First-principles data

Formula; Space group; Case; Theory; Result
IrRh2W; Ama2, no. 40; -; DFT-r2SCAN; "mean atoms-in-molecules (AIM) charge on W 1.20 e; mean atoms-in-molecules (AIM) charge on Rh -0.31 e; mean atoms-in-molecules (AIM) charge on Ir -0.58 e"
GaSTe2Y4; P2/m, no. 10; -; r²SCAN+rVV10; "interband contribution to ε2 at 3 eV 6.6; interband contribution to ε2 at 5 eV 8.4"
LuGaF6; Fm-3m; -; DFT-r2SCAN; "average Bader volume per Lu atom 11.9 Å³; average Bader volume per Ga atom 6.3 Å³; average Bader volume per F atom 16.3 Å³"
Ga4As3P; P-43m; -; DFT-r2SCAN; "centroid of the occupied As 4p PDOS (E_VBM = 0) -3.00 eV; 3p-projected electron count per P site in the occupied bands 3.7; centroid of the occupied P 3p PDOS (E_VBM = 0) -3.34 eV"
CHfSnZr; P6_3mc, no. 186; 119Sn Mössbauer spectrum; DFT-r2SCAN; "Sn Mössbauer isomer shift with respect to CaSnO3 or SnO2 2.04 mm/s; electric quadrupole splitting at the tin nucleus 2.48 mm/s; Vzz at the Sn nucleus -29.9 ×10²¹ V/m²; electric field gradient asymmetry η at the tin nucleus 0.00"
Ca2IrSr3; C2/c, no. 15; -; r²SCAN+rVV10; mean atomic volume 42 Å³/atom
Hf5Rh4Pd; P4/mmm; -; DFT-r2SCAN; "distance between the nearest hafnium and rhodium atoms 2.79 Å; distance between the nearest hafnium and palladium atoms 2.87 Å"
Li7O6Os; P1, no. 1; -; r²SCAN shifted to the HSE06 gap; "long-wavelength refractive index 1.94; electronic part of the relative permittivity (εel) 3.77; refractive index at 589 nm 2.02; zero-frequency electronic birefringence Δn(0) 0.051; double refraction for 589 nm light 0.077; Abbe number (νd) 13"
InO6Sr2Te; P2_1/c, no. 14; -; DFT-r2SCAN; mean atomic volume 14 Å³/atom
In3PtSc3Sn2; P-62m, no. 189; -; DFT-r2SCAN; (ρλ)_max (worst transport axis) 28.6 ×10⁻¹⁶ Ω m²
LiO12Te2V3; P-1, no. 2; -; DFT-r2SCAN; "average Bader volume per Li atom 3.3 Å³; average Bader volume per V atom 6.7 Å³; average Bader volume per Te atom 16.1 Å³; average Bader volume per O atom 14.5 Å³"
Au11CaGa; C2/m, no. 12; -; DFT-r2SCAN; "R at λ = 450 nm 49 %; R at λ = 550 nm 65 %; R at λ = 633 nm 72 %; R at λ = 650 nm 72 %"